DFT results

With r²SCAN, we obtain for Y<sub>6</sub>RhSn<sub>2</sub> in P-62m a mean Bader basin volume V<sub>Bader</sub> of Y of 20.0 Å3, a mean Bader basin volume V<sub>Bader</sub> of Rh of 41.2 Å3 and a mean Bader basin volume V<sub>Bader</sub> of Sn of 44.1 Å3.
With r²SCAN, we obtain for YVIr<sub>2</sub>Sb<sub>2</sub> in Pmn2<sub>1</sub> a mean Bader basin volume V<sub>Bader</sub> of Y of 14.8 Å3, a mean Bader basin volume V<sub>Bader</sub> of V of 11.3 Å3, a mean Bader basin volume V<sub>Bader</sub> of Ir of 24.9 Å3 and a mean Bader basin volume V<sub>Bader</sub> of Sb of 24.4 Å3.
Calculations on Sc<sub>2</sub>Zr<sub>3</sub>Zn<sub>2</sub> in R3m with r²SCAN yield a mean Bader basin volume V<sub>Bader</sub> of Sc of 13.2 Å3, a mean Bader basin volume V<sub>Bader</sub> of Zr of 23.0 Å3 and a mean Bader basin volume V<sub>Bader</sub> of Zn of 24.8 Å3.
With r²SCAN, we obtain for Zr<sub>3</sub>N<sub>2</sub> in R-3m a mean Bader basin volume V<sub>Bader</sub> of Zr of 15.2 Å3 and a mean Bader basin volume V<sub>Bader</sub> of N of 12.6 Å3.